Computed values

According to PBEsol, a Br substitutional on Se (Br_Se) in rhombohedral CdHg3SeTe3 in R3m (1 out of 4) has a substitution energy E_sub of -0.04 eV.

At the HSE06 level, Cl substituting for O (site 3 of 3) in CsNbP2O8 in C2/m (1 in 24) shows a computed widest DOS gap near the Fermi level EF of 2.860 eV, a computed energy gap between occupied and unoccupied states of 1.673 eV, a net spin magnetization integrated over the cell of 1 Bohr magnetons and a maximum site-projected spin moment of 0.533 Bohr magnetons.

According to LDA, N substituting for O (site 1 of 8) in Mg3ZnO4 in R3m (4.17% N) has a net spin magnetization integrated over the cell of 1 Bohr magnetons and a maximum site-projected spin moment of 0.473 Bohr magnetons.

At the rMS-RPBEl level, tetragonal Al2CS in I-42d (remark: doubtful) shows a direction-averaged hole mass mh (harmonic mean) of 0.516 m_0.

At the r²SCAN+D3(BJ) level, a sheet of NbSn2S4Se2 in C2/m (3 layers) shows a work function of 5.66 eV.

At the r2SCAN level, a neutral W vacancy in W2Mo5 in I4/mmm (35-atom cell) shows a mean radial shift ⟨Δr⟩ of the defect's first neighbours (negative if inward) of -0.013 angstrom and a largest displacement magnitude among host-lattice atoms of 0.026 angstrom.

According to r2SCAN, orthorhombic Ti6CuAl5 in Cmmm has a density of states within about 0.4 eV of the Fermi energy of 0.850 states/eV per atom.

At the HSE06 level, tetragonal SrRh2SiAs in I4mm (remark: doubtful: it includes the strain energy of another functional's geometry) shows a formation enthalpy of -1.03 eV atom⁻¹.